r²SCAN+D3(BJ) run on alpha-As, ultrathin sheet, layer count 3 finished: work function φ = 4.22 eV [lab value: As (R-3m): work function 4.8 eV]
DFT-PBEsol run on tetragonal Ba2Cd (1 1 0) surface (space group I4/mmm), 14.8 Å thick film finished: work function φ = 2.58 eV
MS-B86bl run on tetragonal Au3InSb2 (1 1 0) surface (space group I4/mmm), 11.2 Å thick film finished: work function φ = 4.54 eV
DFT-PBEsol run on tetragonal CaNi2Cu4 (1 0 1) surface (space group I4/mmm), 7.6 Å thick film finished: work function φ = 4.66 eV